Q: What does r2SCAN+rVV10 give for P42/nmc-phase ZrO₂ whose cation sites are 18.8% La and whose O sites are 4.69% vacant, the vacancies compensating the dopant (stress-free, one quasi-random Zr26La6O61 cell) (remark: this method missed its lab check; the tetragonal cell is distorted, and is tetragonal only on average; nearer to cubic than to tetragonal)?
A: The mean static dielectric constant at fixed strain is 31.4, the smallest principal component of the clamped static dielectric tensor is 27.6, the intermediate principal clamped static permittivity ε^S is 29.9 and the maximum principal static dielectric constant, strain-clamped is 36.9.

Task: estimate the r2SCAN+rVV10 with PBEsol's Born charges and ε∞ result for anatase TiO2 with 2 Al for Ti and 2 interstitial H in 8 formula units (lowest arrangement found, stress-free, space group P21, the ideal anatase cell's axes a ≤ b, single domain at 0 K and fixed strain) (remark: this method missed its lab check).
Answer: average total (electronic + ionic) dielectric constant 29.5, static dielectric constant along a 36.2, b-axis static dielectric constant 36.2 and static dielectric constant along c 16.0

Q: What does LDA give for P42/nmc-phase Hf₀.₅Zr₀.₅O₂ whose cation sites are 9.38% Pb and whose O sites are 4.69% vacant, the vacancies compensating the dopant (stress-free, one quasi-random Zr15Hf14Pb3O61 cell) (remark: the same calculation in r2SCAN+rVV10 missed its lab check; the tetragonal cell is distorted, and is tetragonal only on average)?
A: The mean static dielectric constant at fixed strain is 29.4, the smallest principal component of the clamped static dielectric tensor is 25.5, the intermediate principal clamped static permittivity ε^S is 29.5 and the maximum principal static dielectric constant, strain-clamped is 33.1.

Q: What does r2SCAN give for tetragonal HfO₂:Sn (P42/nmc, Sn at 25% of cations) (stress-free, one quasi-random Hf24Sn8O64 cell) (remark: the same calculation in r2SCAN+rVV10 missed its lab check; the tetragonal cell is distorted, and is tetragonal only on average)?
A: The mean static dielectric constant at fixed strain is 38.3, the smallest principal component of the clamped static dielectric tensor is 15.9, the intermediate principal clamped static permittivity ε^S is 40.9 and the maximum principal static dielectric constant, strain-clamped is 58.1.

Task: estimate the PBEsol result for ZrO₂:Gd (Pca2₁, 12.5% cation-site substitution, 3.12% of O sites vacant for charge balance) ((111) film at 0% biaxial strain, one quasi-random Zr28Gd4O62 cell) (remark: not checked against measurements; a more distorted form of the stress-free polar phase is lower).
Answer: mean static dielectric constant at fixed strain 27.9, out-of-plane static relative permittivity of the film, strain-clamped 26.4, average high-frequency dielectric constant ε∞ 5.31, clamped static relative permittivity along a (long axis) 22.1, κ along b (static, fixed strain) 28.2 and εc at fixed strain (static, polar axis) 33.4

Q: What does r2SCAN give for HfO₂:Sc (Pca2₁, 6.25% cation-site substitution, 1.56% of O sites vacant for charge balance) ((111) film at -1% biaxial strain, one quasi-random Hf30Sc2O63 cell) (remark: not checked against measurements)?
A: The mean static dielectric constant at fixed strain is 20.7, the out-of-plane static relative permittivity of the film, strain-clamped is 21.2, the average high-frequency dielectric constant ε∞ is 4.68, the clamped static relative permittivity along a (long axis) is 18.5, the κ along b (static, fixed strain) is 22.0 and the εc at fixed strain (static, polar axis) is 21.6.

Q: What does PBEsol give for rutile-structured TiO₂ ((101) film strained 50% of the way to the lattice of IrO2, space group P21/c, the ideal rutile cell's axes, single domain at 0 K and fixed strain) (remark: the same calculation in r2SCAN+rVV10 missed its lab check; functionals disagree over twofold along one direction; undoped rutile TiO2 comes out much too soft)?
A: The average total (electronic + ionic) dielectric constant is 540, the static out-of-plane permittivity is 850, the static dielectric constant along a is 429, the b-axis static dielectric constant is 285 and the static dielectric constant along c is 900.

Task: estimate the HSE06 result for HfO₂:Be (Pca2₁, 9.38% cation-site substitution, 4.69% of O sites vacant for charge balance) (stress-free, one quasi-random Hf29Be3O61 cell) (remark: the polar phase is strongly distorted; a more distorted form of the stress-free polar phase is lower).
Answer: mean static dielectric constant at fixed strain 22.1, clamped static relative permittivity along a (long axis) 18.8, κ along b (static, fixed strain) 22.0 and εc at fixed strain (static, polar axis) 25.5

Q: What does LDA give for HfO₂ in the monoclinic P21/c phase (clamped to the polar phase's (001) plane at -2% biaxial strain, in its own lowest orientation) (remark: not checked against measurements)?
A: The mean static dielectric constant at fixed strain is 16.7, the out-of-plane static permittivity at fixed strain, long axis along the film normal and twofold axis in plane is 14.2, the average high-frequency dielectric constant ε∞ is 5.03, the smallest principal component of the clamped static dielectric tensor is 13.9, the intermediate principal clamped static permittivity ε^S is 17.5 and the maximum principal static dielectric constant, strain-clamped is 18.7.

Q: What does r2SCAN+rVV10 give for monoclinic (P21/c) ZrO2 with Al on 3.12% of the cation sites, Ga on 3.12% of the cation sites and compensating vacancies on 1.56% of the O sites (stress-free, one quasi-random Zr30AlGaO63 cell)?
A: The mean static dielectric constant at fixed strain is 19.3, the smallest principal component of the clamped static dielectric tensor is 16.2, the intermediate principal clamped static permittivity ε^S is 20.0 and the maximum principal static dielectric constant, strain-clamped is 21.7.

Q: What does r2SCAN give for tetragonal (P42/nmc) Hf0.5Zr0.5O2 with Y on 12.5% of the cation sites and compensating vacancies on 3.12% of the O sites (clamped to the polar phase's (001) plane at 0% biaxial strain, in its own lowest orientation, one quasi-random Hf14Zr14Y4O62 cell) (remark: the same calculation in r2SCAN+rVV10 missed its lab check; the tetragonal cell is distorted, and is tetragonal only on average)?
A: The mean static dielectric constant at fixed strain is 29.4, the out-of-plane static permittivity at fixed strain, fourfold axis in plane is 32.4, the smallest principal component of the clamped static dielectric tensor is 23.5, the intermediate principal clamped static permittivity ε^S is 30.8 and the maximum principal static dielectric constant, strain-clamped is 34.0.

Q: What does r2SCAN+rVV10 with PBEsol's Born charges and ε∞ give for rutile TiO2 with 2 La for Ti and 1 O vacancy in 8 formula units (lowest arrangement found, (001) film at 0% biaxial strain, space group P1, the ideal rutile cell's axes a ≤ b, single domain at 0 K and fixed strain) (remark: this method missed its lab check; the rutile cell is partly reconstructed; undoped rutile TiO2 comes out much too soft)?
A: The average total (electronic + ionic) dielectric constant is 23.8, the static out-of-plane permittivity is 25.0, the static dielectric constant along a is 22.7, the b-axis static dielectric constant is 23.4 and the static dielectric constant along c is 25.2.